| crystal | system | theory | remark | segregation energy from a substitutional site in bulk MoSi2 (negative if bound) (most stable site) [eV] |
|---|---|---|---|---|
| Mo on the Si site at the (114)[1-10] symmetric tilt grain boundary in C11b MoSi2 | antisite areal density 1/0.81 nm⁻² | DFT-PBEsol | not checked against measurements | -3.20 |